DFT results

formula; symmetry; functional; lowest photon energy with direct absorption coefficient α_dir ≥ 1 μm⁻¹ [eV]; theoretical optical absorption onset relative to Eg [eV]; lowest photon energy with direct absorption coefficient α_dir ≥ 10 μm⁻¹ [eV]; direct contribution to the absorption coefficient at 589 nm [per μm]; limiting efficiency of a 0.5-micrometre-thick solar cell based on the direct absorption spectrum [%]
AsNa3O3S; R3c; r²SCAN shifted to the HSE06 gap; 5.11; 0.36; 5.74; 0.00; 0.0
Sr3PdGa10O20; C2/m; r²SCAN shifted to the HSE06 gap; 4.19; 0.36; 4.51; 0.00; 0.0
AsLa3S6; Cmc2_1; r²SCAN+rVV10 shifted to the HSE06 gap; 2.79; 0.17; 2.98; 0.00; 6.6
Cl3CoTl; P6_3/mmc; r²SCAN+U shifted to the HSE06 gap; 4.30; 0.08; 5.17; 0.00; 0.0